| crystal | symmetry | system | method | remark | specific surface energy [J/m2] |
|---|---|---|---|---|---|
| In$_2$Sc$_3$Se$_6$ | #12 | (010) face, slab thickness = 11.5 Å | r2SCAN meta-GGA | - | 0.72 |
| Al$_6$Cu$_2$Ru | #164 | (0001) face, slab thickness = 10.2 Å | r2SCAN meta-GGA | - | 1.41 |
| LiORb | #62 | (100) face, slab thickness = 9.7 Å | HSE06 hybrid DFT | doubtful: it includes the strain energy of another functional's geometry | 0.50 |
| Pd$_8$Rh | #139 | (110) face, slab thickness = 17.4 Å | SevenNet-l3i5 (machine-learned potential) | - | 1.14 |
| Cl$_6$HgK$_2$Mn | #2 | (110) face, slab thickness = 3.6 Å | r2SCAN meta-GGA | not the ground state | 0.18 |
| AuPt$_5$ | #123 | (110) face, slab thickness = 7.9 Å | r2SCAN meta-GGA | - | 1.85 |
| antifluorite Li2S | Fm-3m | (110) surface, 10.1 Å film | PBEsol+D3(BJ) | - | 0.90 |
| Cl$_6$GeKV | #149 | (11-20) face, slab thickness = 6.5 Å | DFT-LDA | doubtful: it includes the strain energy of another functional's geometry | 0.17 |
| B$_2$CaRh$_2$ | #70 | (010) face, slab thickness = 4.6 Å | r2SCAN meta-GGA | - | 1.72 |
| AlBaSnZn$_2$ | #107 | (100) face, slab thickness = 6.9 Å | rMS-RPBEl | doubtful: it includes the strain energy of another functional's geometry | 0.71 |
| Rh$_6$ScZr$_5$ | #65 | (010) face, slab thickness = 20.7 Å | HSE06 hybrid DFT | doubtful: it includes the strain energy of another functional's geometry | 1.46 |
| Pt2AgGa2 | P4/mbm | (100) surface, 11.1 Å film | optB88-vdW | doubtful: it includes the strain energy of another functional's geometry | 1.44 |